Computed values

Sc2Ta2BC2 (space group P1); HSE03; calculated VBM–CBM gap: 0.00 eV
ScHfAs (space group P4/nmm), lattice parameters set to ScHfSb values; WC; calculated VBM–CBM gap: 0.00 eV